r²SCAN+rVV10//rev-vdW-DF2 gives adsorbed C2H6 on Si-terminated tetragonal WSi2(112) (remark: the same calculation in rev-vdW-DF2 missed its lab check) a ΔE_ads (negative for stable adsorption) of -0.24 eV and a ΔE_form (ref. CH4(g) and H2(g)) of 0.56 eV.

r²SCAN+rVV10//rev-vdW-DF2 gives a (110)-oriented surface of Mo5Si3 (pentamolybdenum trisilicide) in I4/mcm (outer planes as cut: Mo2Si2/Mo2/Si/Mo2 at depths of 0.0/1.4/2.3/2.4 Å, axes: 9.7 × 9.7 × 4.9 Å) (remark: not checked against measurements) an electron work function of 4.68 eV.